DFT results

SevenNet-l3i5 (machine-learned potential) gives stishovite (silica) [P42/mnm] an energy relative to the Ama2 structure of 198.3 meV/atom.